Computed values

[r2SCAN+rVV10 shifted to the HSE06 gap] ordered CsLiPS₃ in C2/m, No. 12: onset of direct absorption at 1 per μm = 3.93 eV, calculated onset above band gap = 0.28 eV, onset of direct absorption at 10 per μm = 4.68 eV, direct absorption at 589 nm = 0.00 per μm, efficiency of an ideal solar cell 0.5 μm thick by direct absorption = 0.1 %
[r2SCAN+rVV10 shifted to the HSE06 gap] C₅H₅CuN₄ in Pca2₁, No. 29: onset of direct absorption at 1 per μm = 3.07 eV, calculated onset above band gap = 0.05 eV, onset of direct absorption at 10 per μm = 3.16 eV, direct absorption at 589 nm = 0.00 per μm, efficiency of an ideal solar cell 0.5 μm thick by direct absorption = 3.7 %
[r2SCAN shifted to the HSE06 gap] SrCaMg2F8 in I-4: onset of direct absorption at 1 per μm = 9.19 eV, calculated onset above band gap = 0.04 eV, onset of direct absorption at 10 per μm = 9.74 eV, direct absorption at 589 nm = 0.00 per μm, efficiency of an ideal solar cell 0.5 μm thick by direct absorption = 0.0 %
[r2SCAN shifted to the HSE06 gap] Na₃Sc₂InO₆ in C2/m, No. 12: onset of direct absorption at 1 per μm = 5.38 eV, calculated onset above band gap = 0.15 eV, onset of direct absorption at 10 per μm = 5.80 eV, direct absorption at 589 nm = 0.00 per μm, efficiency of an ideal solar cell 0.5 μm thick by direct absorption = 0.0 %